| Compound | Space group | Functional | Remark | Mixing enthalpy with respect to P3m1 MgBeAsH and P3m1 ZnBeAsH [meV per atom] |
|---|---|---|---|---|
| Be3Zn2MgAs3H3 | R3 | r2SCAN | doubtful: the cell and its end members may not have kept one structure | -1.990 |
| Be3ZnMg2As3H3 | R3 | HSE06 | doubtful: the cell and its end members may not have kept one structure | 1.592 |